Computed values

Within r²SCAN+rVV10, SnCl4/Ru(0001), clean surface (coverage 0.99 per nm², reacted: split into Sn (on Ru) and 4 × Cl (on Ru), 4 Sn-Cl bonds opened) is found to have a length of the shortest adsorbate-to-surface Sn-Ru bond of 2.64 Å and a length of the shortest adsorbate-to-surface Cl-Ru bond of 2.44 Å.

SnCl4 adsorbed at the bare (110) facet of RuAl (molecularly adsorbed at 1.00 per nm²) was studied in r²SCAN+rVV10 (remark: partly dissociated, with a bond stretched by over 18%; at best metastable, as a reacted form is lower in r2SCAN+rVV10), where its length of the shortest adsorbate-to-surface Sn-Ru bond equals 2.54 Å, its length of the shortest adsorbate-to-surface Cl-Ru bond equals 2.38 Å and its largest change in Sn–Cl bond distance upon adsorption equals 0.535 Å.